Calculated properties

## loss of F⁻ from WF$_4$Cl$_2$ on gas-phase electron attachment to leave neutral WF$_3$Cl$_2$
ωB97M-V//ωB97X-D3(BJ) results
remark: not checked against measurements
thermochemical reaction threshold ΔE(0 K): 0.89 eV

## pristine Mo(110), reaction MoO2(acac)2 → MoO(acac)2* + O* (MoO2(acac)2 = bis(acetylacetonato)dioxomolybdenum) at a full inhibitor layer of aniline (bound by aniline → C6H6N* + ½ H2; 2.6 per nm²), 1.54 nm² cell, gas at 10 Pa
transition-state theory on optB88-vdW//r²SCAN+rVV10 results
remark: not checked against measurements; from a constrained structure, not a true saddle; with estimated vibrations
k$_B$ T² d ln k/dT for the reaction from the adsorbed state at 250 °C: 0.91 eV
base-10 logarithm of the unimolecular rate constant from the adsorbed state in s⁻¹ at 250 °C: 0.7
decadic logarithm of the reverse reaction rate constant, k in s⁻¹, at 250 °C: -1.1
log10 of the site-normalized forward reaction rate in s⁻¹ at 250 °C, treating the reaction as irreversible: -2.0